Computed values

| compound | symmetry | system | measured | theory | remark | result |
|---|---|---|---|---|---|---|
| polar orthorhombic Hf0.5Zr0.5O2 (space group 29) with cation-site Ba at 6.25% and compensating O vacancies on 3.12% of the O sublattice | - | (001)-oriented film at 0% biaxial strain, single Hf15Zr15Ba2O62 special quasirandom structure | - | r2SCAN+rVV10 | not checked against measurements | lattice constant a 5.297 Å; lattice constant b 5.035 Å; lattice constant c 5.121 Å |
| Ce-doped wurtzite ZnO with Ce on 4.17% of cation sites and charge-compensating vacancies on 4.17% of cation sites | - | cell and ions relaxed to zero stress, single Zn44Ce2O48 SQS cell | - | r2SCAN | not checked against measurements | lattice constant a 3.228 Å; lattice constant c 5.246 Å |
| perovskite SrZrO3 with 1 Zn for Sr in 8 formula units | - | stress-free, space group Pm, pseudocubic axes a ≤ b ≤ c | - | LDA | not checked against measurements | lattice constant a 4.033 Å; lattice constant b 4.042 Å; lattice constant c 4.049 Å; volume per formula unit 65.99 Å³; mean bond angle at the anions that join octahedra 151.8 degrees; largest deviation of a cell angle from 90° 1.2 degrees |
| Be+Hf co-substituted AlN in the zinc blende structure (cation site fractions: Be 8.33%, Hf 8.33%) | - | cell and ions relaxed to zero stress, single Al40Be4Hf4N48 SQS cell | - | r2SCAN | not checked against measurements | lattice constant a 4.392 Å |
| perovskite-type CaTiO3 co-doped on the Ti sublattice with 1 Ga and 1 Ta per 8 formula units | - | zero-stress geometry in P1, lowest-energy atomic arrangement found, axes chosen so that a_pc ≤ b_pc ≤ c_pc | - | PBEsol | not checked against measurements | lattice constant a 3.807 Å; lattice constant b 3.822 Å; lattice constant c 3.825 Å; volume per formula unit 55.63 Å³; mean bond angle at the anions that join octahedra 153.1 degrees; largest deviation of a cell angle from 90° 1.2 degrees |
| layered hexagonal (held flat) AlN with Mg on 25% of the cation sites and Hf on 25% of the cation sites, with the dopants filling whole columns along c | - | stress-free, Al24Mg12Hf12N48 cell | - | r2SCAN+rVV10 | not checked against measurements | lattice constant a 3.451 Å; lattice constant c 4.403 Å |
| planar-constrained hexagonal h-AlN with 16.7% of the cations replaced by Ca and 16.7% by Hf | - | on a wurtzite-phase (0001) template at +3% epitaxial strain, single quasirandom Al32Ca8Hf8N48 supercell | - | r2SCAN+rVV10 | not checked against measurements | lattice constant a 3.397 Å; lattice constant c 4.492 Å |
| planar-constrained hexagonal h-AlN with 8.33% of the cations replaced by Mg and 8.33% by Zr | - | on a wurtzite-phase (0001) template at +2% epitaxial strain, single quasirandom Al40Mg4Zr4N48 supercell | - | LDA | not checked against measurements | lattice constant a 3.221 Å; lattice constant c 4.335 Å |
| (110)-stacked superlattice of MgO and ZnO, both in the sodium chloride structure | - | 2 and 2 cation planes in turn, stress-free, space group Pmmn, pseudocubic axes a ≤ b | - | PBEsol | not checked against measurements | lattice constant a 4.240 Å; lattice constant b 4.240 Å; lattice constant c 4.237 Å; volume per formula unit 19.04 Å³; largest deviation of a cell angle from 90° 0.3 degrees |
| zinc sulfide | P63mc, #186 | wurtzite phase | - | RPBE | - | lattice constant a 3.896 Å; lattice constant c 6.382 Å |
| planar-constrained hexagonal h-AlN with 8.33% of the cations replaced by Sr and 8.33% by Sn | - | cell and ions relaxed to zero stress, single Al40Sr4Sn4N48 SQS cell | - | PBEsol | not checked against measurements | lattice constant a 3.408 Å; lattice constant c 4.357 Å |
| planar-constrained hexagonal h-Al0.75Sc0.25N doped with Hf on 6.25% of cation sites and charge-balanced by 2.08% cation vacancies | - | on a wurtzite-phase (0001) template at -1% epitaxial strain, single quasirandom Al32Sc12Hf3N48 supercell | - | LDA | not checked against measurements | lattice constant a 3.226 Å; lattice constant c 4.467 Å |
| Ruddlesden-Popper Sr5Ti4O13 with 1 Pb for Sr in 2 formula units | - | stress-free, space group P1, the ideal Ruddlesden-Popper cell's axes a ≤ b | - | r2SCAN+rVV10 | not checked against measurements | lattice constant a 3.892 Å; lattice constant b 3.900 Å; lattice constant c 35.970 Å; volume per formula unit 272.98 Å³; mean bond angle at the anions that join octahedra 175.4 degrees; largest deviation of a cell angle from 90° 0.4 degrees |
| zirconium disulfide | P-3m1, #164 | 1T-type polytype | a = 3.661, c = 5.825 Å (CdI2 type) | rev-vdW-DF2 | - | lattice constant a 3.656 Å; lattice constant c 5.821 Å |
| rocksalt-structured ZnO with substitutional Mn at a cation fraction of 25% | - | cell and ions relaxed to zero stress, single Zn36Mn12O48 SQS cell | - | r2SCAN | not checked against measurements | lattice constant a 4.311 Å |
| planar-constrained hexagonal h-AlN with 25% of the cations replaced by Mg and 12.5% by V | - | cell and ions relaxed to zero stress, single Al30Mg12V6N48 SQS cell | - | r2SCAN | not checked against measurements | lattice constant a 3.364 Å; lattice constant c 4.185 Å |
| planar-constrained hexagonal h-Al0.67Sc0.33N with 4.17% of the cations replaced by Zn and 4.17% by Si | - | cell and ions relaxed to zero stress, single Al28Sc16Si2Zn2N48 SQS cell | - | r2SCAN+rVV10 | not checked against measurements | lattice constant a 3.430 Å; lattice constant c 4.283 Å |
| polar o-ZrO2 co-doped with cation-site Al (3.12%) and anion-site Cl (1.56%) | - | cell and ions relaxed to zero stress, single Zr31AlO63Cl SQS cell | - | r2SCAN+rVV10 | not checked against measurements | lattice constant a 5.295 Å; lattice constant b 5.063 Å; lattice constant c 5.090 Å |
| zinc blende Al0.75Sc0.25N with Be on 2.08% of the cation sites and O on 2.08% of the anion sites | - | stress-free, one quasi-random Al35Sc12BeN47O cell | - | r2SCAN | not checked against measurements | lattice constant a 4.490 Å |
| rock salt Al0.75Sc0.25N with Si on 4.17% of the cation sites and C on 4.17% of the anion sites | - | stress-free, one quasi-random Al34Sc12Si2C2N46 cell | - | r2SCAN | not checked against measurements | lattice constant a 4.181 Å |
| planar-constrained hexagonal h-AlN with 16.7% of the cations replaced by Zn and 16.7% by Hf | - | on a wurtzite-phase (0001) template at -2% epitaxial strain, single quasirandom Al32Zn8Hf8N48 supercell | - | r2SCAN | not checked against measurements | lattice constant a 3.154 Å; lattice constant c 4.804 Å |
| rs-AlN with 4.17 cation% Sr and 4.17 cation% Zr | - | cell and ions relaxed to zero stress, single Al44Sr2Zr2N48 SQS cell | - | r2SCAN | not checked against measurements | lattice constant a 4.138 Å |
| perovskite cell of 8 KTaO3 units with 2 of its potassium atoms replaced by sodium | - | one quasi-random atomic arrangement, vanishing stress tensor, symmetry P4/mmm, pseudo-cubic axes a, b, c from shortest to longest | - | PBEsol | not checked against measurements | lattice constant a 3.977 Å; lattice constant b 3.977 Å; lattice constant c 3.977 Å; volume per formula unit 62.89 Å³; mean bond angle at the anions that join octahedra 179.4 degrees |
| zinc blende AlN with Li on 4.17% of the cation sites and Ta on 4.17% of the cation sites | - | stress-free, one quasi-random Al44Li2Ta2N48 cell | - | PBEsol | not checked against measurements | lattice constant a 4.403 Å |
| layered hexagonal (held flat) AlN with Be on 12.5% of the cation sites and Zr on 12.5% of the cation sites | - | stress-free, one quasi-random Al36Be6Zr6N48 cell | - | r2SCAN | not checked against measurements | lattice constant a 3.311 Å; lattice constant c 4.305 Å |
| wurtzite ZnS with Cd on 41.7% of the cation sites | - | stress-free, one quasi-random Zn28Cd20S48 cell | - | r2SCAN+rVV10 | not checked against measurements | lattice constant a 3.933 Å; lattice constant c 6.439 Å |
| planar-constrained hexagonal h-GaN with 16.7% of the cations replaced by Ca and 16.7% by Hf | - | on a wurtzite-phase (0001) template at -2% epitaxial strain, single quasirandom Ga32Ca8Hf8N48 supercell | - | r2SCAN+rVV10 | not checked against measurements | lattice constant a 3.281 Å; lattice constant c 5.396 Å |
| rutile cell of 16 TiO2 formula units in which 2 In and 1 Mo occupy Ti sites | - | lowest-energy config. found, stress = 0, SG P1, ideal rutile axes, a ≤ b | - | PBEsol | not checked against measurements; the rutile cell can't hold a distortion that may lower it | lattice constant a 4.643 Å; lattice constant b 4.655 Å; lattice constant c 2.992 Å; volume per formula unit 32.33 Å³; largest deviation of a cell angle from 90° 0.9 degrees |
| polar orthorhombic HfO2 (space group 29) with cation-site Na at 6.25% and compensating O vacancies on 4.69% of the O sublattice | - | cell and ions relaxed to zero stress, single Hf30Na2O61 SQS cell | - | PBEsol | not checked against measurements | lattice constant a 5.201 Å; lattice constant b 5.035 Å; lattice constant c 5.083 Å |
| perovskite SrZrO3 with 1 Nb for Zr and 1 N for O in 8 formula units | - | lowest arrangement found, stress-free, space group P1, pseudocubic axes a ≤ b ≤ c | - | PBEsol | not checked against measurements | lattice constant a 4.067 Å; lattice constant b 4.075 Å; lattice constant c 4.105 Å; volume per formula unit 68.03 Å³; mean bond angle at the anions that join octahedra 155.9 degrees; largest deviation of a cell angle from 90° 0.4 degrees |
| B3-type GaN with Fe at 4.17% cation-site occupancy | - | cell and ions relaxed to zero stress, single Ga46Fe2N48 SQS cell | - | r2SCAN+rVV10 | not checked against measurements | lattice constant a 4.491 Å |
| tungsten carbide | P-6m2, #187 | WC-type structure, under a constant hydrostatic tension of 2 GPa | WC (hexagonal, P-6m2) at ambient pressure: a = 2.916, c = 2.844 Å | r2SCAN | - | lattice constant a 2.917 Å; lattice constant c 2.840 Å |